First-principles data

| formula | space group | system | functional | remark | result |
|---|---|---|---|---|---|
| Nb2TaMo6 | C2/m | -4.5% uniaxial strain along [100] | MS2 | - | density of states within about 0.2 eV of the Fermi level 0.508 states/eV per atom |
| Mn2B3 | Cmcm | spins ferromagnetic | DFT-PBEsol | - | density of states within about 0.2 eV of the Fermi level 0.473 states/eV per atom; spin polarisation near the Fermi level 3.27 %; shear modulus (Hill average) 185.7 GPa; Young's modulus (Hill average) 457.7 GPa; largest spin moment on one atom 1.588 μB; Poisson's ratio (Hill average) 0.232 |
| V2PdAu intermetallic | P4/mmm | same cell size and shape as V2PdCu | r²SCAN+SOC | - | density of states within about 0.2 eV of the Fermi level 0.866 states/eV per atom; mean Fermi velocity 3.413 10⁵ m/s |
| MgTaIr2 intermetallic | Fm-3m | - | DFT-HSE06 | - | density of states within about 0.2 eV of the Fermi level 0.619 states/eV per atom; mean Fermi velocity 5.533 10⁵ m/s |
| ZrCuGe2 (zirconium copper germanide) | P4/nmm | - | MS-B86bl | - | density of states within about 0.2 eV of the Fermi level 0.405 states/eV per atom |
| V3IrN (vanadium iridium nitride) | Pm-3m | - | r²SCAN-L | - | density of states within about 0.2 eV of the Fermi level 0.786 states/eV per atom |
| Mn6NiBi2 intermetallic | P-62m | - | DFT-PBEsol | - | density of states within about 0.2 eV of the Fermi level 0.608 states/eV per atom; largest spin moment on one atom 3.303 μB |
| Hf3S5Te | P3m1 | sheared by +3% between the [11-20] and [0001] axes | rev-vdW-DF2 | - | density of states within about 0.2 eV of the Fermi level 0.210 states/eV per atom; energy relative to the unstrained cell 0.727 meV/atom; shear stress 0.333 GPa |
| TaCo intermetallic | Immm | - | vdW-DF-C09 | - | density of states within about 0.2 eV of the Fermi level 0.843 states/eV per atom |
| Sc2CoGaGe (scandium cobalt gallium germanide) | C2/m | - | r²SCAN+rVV10 | - | density of states within about 0.2 eV of the Fermi level 0.592 states/eV per atom |
| EuMgBi2 | I4/mmm | - | DFT-r2SCAN | doubtful: the average over energy may be far from the value at the Fermi level itself, and can even change the other way | density of states within about 0.2 eV of the Fermi level 1.863 states/eV per atom; spin polarisation near the Fermi level 95.10 % |
| Cd2AuZn3 intermetallic | R-3m | (0001) biaxial strain, ε = +1% | DFT-r2SCAN | - | density of states within about 0.2 eV of the Fermi level 0.237 states/eV per atom; mean in-plane stress, positive in tension 1.233 GPa |
| WMn2InB4 (tungsten manganese indium boride) | Pmmm | - | DFT-r2SCAN | - | density of states within about 0.2 eV of the Fermi level 0.400 states/eV per atom; spin polarisation near the Fermi level -40.86 %; largest spin moment on one atom 2.268 μB |
| Pt2Al3 intermetallic | P-3m1 | -2.4% [0001] uniaxial strain | DFT-HSE06 | - | density of states within about 0.2 eV of the Fermi level 0.158 states/eV per atom; uniaxial stress, positive in tension -7.253 GPa |
| cobalt digermanide | I4/mcm | - | DFT-HSE06 | - | density of states within about 0.2 eV of the Fermi level 0.261 states/eV per atom; shear modulus (Hill average) 70.45 GPa; Young's modulus (Hill average) 184.7 GPa; elastic constant C11 321.5 GPa; elastic constant C12 76.29 GPa; elastic constant C13 90.21 GPa |
| WCs2OBr5 | I4mm | - | DFT-r2SCAN | doubtful: a missing or small moment may come from starting with too little spin, or none | density of states within about 0.2 eV of the Fermi level 0.465 states/eV per atom |
| Mn3CuAl4 intermetallic | Pmmm | - | DFT-PBEsol | - | density of states within about 0.2 eV of the Fermi level 0.826 states/eV per atom; spin polarisation near the Fermi level -49.53 %; largest spin moment on one atom 1.932 μB |
| Sr2Pt4AgAs3 | P-4m2 | - | N12 | doubtful | density of states within about 0.2 eV of the Fermi level 0.481 states/eV per atom |
| W2B | I4/mcm | at 3 GPa | DFT (LDA) | - | density of states within about 0.2 eV of the Fermi level 0.587 states/eV per atom |
| Pd3S (palladium sulfide) | Cmcm | (010) biaxial strain, ε = -1% | DFT-HSE06 | - | density of states within about 0.2 eV of the Fermi level 0.192 states/eV per atom |
| rock-salt hafnium mononitride | Fm-3m | +1.2% [111] uniaxial strain | revTPSS | - | density of states within about 0.2 eV of the Fermi level 0.303 states/eV per atom; mean Fermi velocity 10.78 10⁵ m/s; energy relative to the unstrained cell 1.622 meV/atom; uniaxial stress, positive in tension 3.787 GPa |
| Nb | Im-3m | - | DFT-HSE06 | - | density of states within about 0.2 eV of the Fermi level 1.246 states/eV per atom; mean Fermi velocity 6.732 10⁵ m/s |
| Fe2IrRh3Pt3 intermetallic | Cm | (010) biaxial strain, ε = +1.5% | DFT-HSE06 | not the ground state | density of states within about 0.2 eV of the Fermi level 0.558 states/eV per atom; spin polarisation near the Fermi level -10.46 %; largest spin moment on one atom 3.643 μB |
| CrCs2ClBr5 | I4mm | under biaxial strain of +2.4% in the (001) plane, other dimensions fixed | rev-vdW-DF2+U | - | density of states within about 0.2 eV of the Fermi level 1.350 states/eV per atom; spin polarisation near the Fermi level 16.61 %; largest spin moment on one atom 3.131 μB |
| L10 RhTi | - | (001) biaxial strain, ε = +2% | GW (G0W0 from PBEsol) | - | density of states within about 0.2 eV of the Fermi level 1.171 states/eV per atom; mean Fermi velocity 3.544 10⁵ m/s |
| LaTa2Ge2 | I4/mmm | -0.75% biaxial strain in the (100) plane | DFT-PBEsol | - | density of states within about 0.2 eV of the Fermi level 0.335 states/eV per atom; energy relative to the unstrained cell 1.009 meV/atom; mean in-plane stress, positive in tension -0.977 GPa |
| FeIn intermetallic | P6/mmm | all spins aligned parallel | r²SCAN+SOC | - | density of states within about 0.2 eV of the Fermi level 0.521 states/eV per atom; largest spin moment on one atom 2.521 μB; largest orbital moment on one atom, in size 0.053 μB |
| TaTi2Se6 | C2/m | -3.6% biaxial strain in the (001) plane, other dimensions held | HSEsol | - | density of states within about 0.2 eV of the Fermi level 0.296 states/eV per atom |
| UPt4Au intermetallic | F-43m | - | DFT-r2SCAN | - | density of states within about 0.2 eV of the Fermi level 1.129 states/eV per atom; spin polarisation near the Fermi level 77.31 %; largest spin moment on one atom 1.949 μB |
| Co2InGe (cobalt indium germanide) | Fm-3m | - | BEEF-vdW | - | density of states within about 0.2 eV of the Fermi level 0.445 states/eV per atom; mean Fermi velocity 4.669 10⁵ m/s; spin polarisation near the Fermi level 7.20 %; elastic constant C11 192.5 GPa; elastic constant C12 99.55 GPa; elastic constant C44 0.10 GPa |
| InTe2 (indium telluride) | P-3m1 | (10-10) biaxial strain, ε = -1% | r²SCAN+SOC | - | density of states within about 0.2 eV of the Fermi level 0.527 states/eV per atom; mean Fermi velocity 7.189 10⁵ m/s |
| ZrHf2Se4Te2 | P-3m1 | (0001) biaxial strain, ε = +1% | SCAN+rVV10 | - | density of states within about 0.2 eV of the Fermi level 0.116 states/eV per atom; energy relative to the unstrained cell 1.523 meV/atom; mean in-plane stress, positive in tension 0.979 GPa |